Calculated properties

r2SCAN meta-GGA gives MnCoRuAl in F-43m, no. 216 a net magnetic moment of 0.00 μB/atom. r2SCAN meta-GGA predicts that MoCrB2 in Amm2 has a net magnetic moment of 0.00 μB/atom. r2SCAN meta-GGA gives La2InSn in Imma, no. 74 a net magnetic moment of 0.00 μB/atom. r2SCAN meta-GGA gives HfZr2Co2 in P4/mbm, no. 127 a net magnetic moment of 0.00 μB/atom. r2SCAN+rVV10 predicts that RbYCuBr6 in P1, no. 1 has a net magnetic moment of 0.00 μB/atom. r2SCAN+rVV10 gives Ba2Sr3Sb3 in P63/mcm, no. 193 a net magnetic moment of 0.11 μB/atom. r2SCAN+U gives SrLaCoRuO6 in Pc, no. 7 a net magnetic moment of 0.00 μB/atom. r2SCAN+U predicts that Cu3SnO4 in I-42m, no. 121 has a net magnetic moment of 0.13 μB/atom.